Computed values

Be2SiO4 (space group I-42d) / r2SCAN meta-GGA / mean linear thermal expansion at 300 K in the full quasi-harmonic approximation by r2SCAN: 3.9 10⁻⁶/K / share of the positive part of the expansion at 300 K that modes with a negative Grüneisen parameter cancel, by r2SCAN: 1 % / ratio of the lattice thermal conductivity to the linear expansion at 300 K in r2SCAN: 22.32 MW/m; vs measured: Be2SiO4 (phenacite, R-3): linear thermal expansion coefficient 6.4 10⁻⁶/K
ScAuO2 (space group R-3m) / r2SCAN meta-GGA / mean linear thermal expansion at 300 K in the full quasi-harmonic approximation by r2SCAN: 5.8 10⁻⁶/K / share of the positive part of the expansion at 300 K that modes with a negative Grüneisen parameter cancel, by r2SCAN: 12 % / ratio of the lattice thermal conductivity to the linear expansion at 300 K in r2SCAN: 3.13 MW/m